HSE06 (relaxed in HSE06) run on H_i in a-InGaZnO4, per-site values, averaged (remark: a learned potential made the glass; not checked against measurements) finished: lowest single-hop barrier for proton transfer to another O, charge +1 = 0.69 eV